We ran r²SCAN+D3(BJ) on trigonal ordered SnS<sub>0.5</sub>Se<sub>0.5</sub>Te (P3m1) (+2% biaxial strain in the (0001) plane, other dimensions held) and found that its mean nearest-neighbour distance is 2.800 Å, its shortest bond length from S to its first coordination sphere is 2.702 Å and its longest S–neighbour distance in the first coordination sphere is 2.702 Å.

When NbVMo2Se8 (Pmm2) is calculated with r²SCAN+D3(BJ), the average DOS within approximately ±0.4 eV of the Fermi level is 0.406 states/eV per atom, the spin polarisation near the Fermi level is -19.18 % and the highest spin magnetic moment among all atomic sites is 0.905 μB.

We ran DFT (PBEsol) on tetragonal ordered Rb<sub>0.5</sub>Na<sub>0.5</sub>MgAs (P4mm) and found that its lowest optical-branch frequency at the BZ center (negative for an imaginary mode) is 76.33 cm⁻¹.

We ran DFT-LDA on orthorhombic AlAuS<sub>2</sub> (Pccm) and found that its reciprocal of the direction-averaged inverse hole effective mass is 0.261 m0.

We ran DFT (PBEsol) on trigonal Ge<sub>2</sub>MgSiY (P3m1) and found that its lowest optical-branch frequency at the BZ center (negative for an imaginary mode) is 99.99 cm⁻¹.

We ran TASK on rhombohedral CsI<sub>6</sub>In<sub>2</sub>La (R3) (+1.6% biaxial strain in the (0001) plane) and found that its computed minimum direct band gap is 2.863 eV.

We ran DFT (PBEsol) on Cs2ScO6Cl (Fm-3m) and found that its average DOS within approximately ±0.2 eV of the Fermi level is 1.377 states/eV per atom.

We ran r²SCAN+SOC on orthorhombic PdSi<sub>2</sub>Ta<sub>2</sub> (Immm) and found that its volume is 15.0 Å3/atom.

We ran r²SCAN+SOC on tetragonal Au<sub>2</sub>LaY<sub>2</sub>Zn (I4mm) and found that its formation energy from the elements is -0.73 eV atom⁻¹.

We ran SCAN+rVV10 on rhombohedral CrO<sub>3</sub>Y (R-3c) (remark: not the ground state) and found that its volume is 10.9 Å3/atom.

When trigonal HfN<sub>2</sub>Ta (P-3m1) is calculated with PET-OMAD-S (machine-learned potential), the formation energy from the elements is -1.32 eV atom⁻¹.

When rhombohedral ordered K<sub>0.5</sub>Li<sub>0.5</sub>NbO<sub>3</sub> (R3m) is calculated with r²SCAN+D3(BJ)-ATM, the reciprocal of the direction-averaged inverse hole effective mass is 1.586 m0.

We ran MACE-MPA-0 (machine-learned potential) on Ag4Au4Ge (I4/mmm) (remark: without LO-TO splitting) and found that its maximum zone-center phonon frequency (no LO-TO splitting) is 131 cm⁻¹.

We ran DFT (r2SCAN) on orthorhombic AlCuO<sub>2</sub> (Pna2<sub>1</sub>) and found that its CBM effective mass is 0.55 m0.

We ran DFT (PBEsol) on trigonal ordered CdPbS<sub>0.5</sub>Te<sub>1.5</sub> (P3m1) (on the lattice of Cd2Hg2STe3) and found that its computed band gap E<sub>g</sub> is 0.38 eV.

When 2H-SnS2 (P-3m1) (+0.8% biaxial strain in the (10-10) plane) is calculated with DFT-LDA, the strain energy is 0.587 meV atom⁻¹ and the average in-plane stress (tensile positive) is 0.672 GPa.

We ran hybrid DFT (HSE06) on ScTl2InCl6 (R3) (+3% uniaxial strain along [1-100], other dimensions held) and found that its computed band gap E<sub>g</sub> is 3.85 eV.

We ran r²SCAN+D3(BJ) on α-oxygen (O) (at 1.5 GPa) (remark: without LO-TO splitting) and found that its maximum zone-center phonon frequency (no LO-TO splitting) is 1620 cm⁻¹.

When orthorhombic FeNbW (Imma) is calculated with DFT (r2SCAN), the theoretical density is 12.16 g/cm^3, the mean nearest-neighbour distance is 2.588 Å, the a-axis lattice constant is 5.126 Å, the b-axis length is 5.137 Å, the c is 6.897 Å and the average W-site bond length (16 nearest neighbors) is 2.997 Å.

When monoclinic K<sub>2</sub>LaO<sub>4</sub>Y (P2/m) is calculated with DD-RSH-CAM, the computed minimum direct band gap is 6.850 eV.

We ran DFT (PBEsol) on tetragonal AuInPd<sub>2</sub> (P4/mmm) and found that its elastic-constant Debye temperature T<sub>D</sub> is 285.9 K.

When TaMnRh2 (P4/mmm) is calculated with HSEsol (remark: doubtful: it relaxed to a cell whose proportions differ from the given one's by over 8%), the volume is 14.5 Å3/atom.

We ran PET-OMat-S (machine-learned potential) on the calcium mercury iodide CaHgI2 (R-3m) (biaxially strained by +3% in the (11-20) plane) and found that its volume is 51.2 Å3/atom.

When monoclinic Hg<sub>2</sub>MgS<sub>3</sub> (Cc) (+1.2% uniaxial strain along [010]) is calculated with DFT (r2SCAN), the strain energy is 0.525 meV atom⁻¹ and the longitudinal stress in uniaxial tension (+) or compression (−) is 0.569 GPa.